[r2SCAN] In3GaAs2Sb2 (space group Fmm2): E_f = -0.29 eV atom⁻¹
[LDA] Cs4SnGeI11Cl (space group Cm) (remark: doubtful: it includes the strain energy of another functional's geometry): E_f = -1.26 eV atom⁻¹
[PBE] zinc-blende aluminum arsenide (space group F-43m): E_f = -0.49 eV atom⁻¹ [expt.: formation enthalpy -116.3 kJ/mol (cubic, 298 K)]
[PBE] Ni2Ga3 (space group P-3m1): E_f = -0.41 eV atom⁻¹